First-principles data

We ran r²SCAN on TaV2Sn (space group P4/mmm) and found that its electronic density of states N(E_F) with SO coupling is 0.52 per eV per atom.

When LaIrSiH (space group P4/nmm) is calculated with r²SCAN, the electronic density of states N(E_F) with SO coupling is 0.38 per eV per atom and the cohesive energy E_c including the spin-orbit interaction is 5.30 eV atom⁻¹.

We ran r²SCAN on Zr4C2SbTe (space group P-6m2) and found that its electronic density of states N(E_F) with SO coupling is 0.38 per eV per atom.

We ran r²SCAN on ZrTaCo (space group Fddd) and found that its electronic density of states N(E_F) with SO coupling is 0.76 per eV per atom and its cohesive energy E_c including the spin-orbit interaction is 6.05 eV atom⁻¹.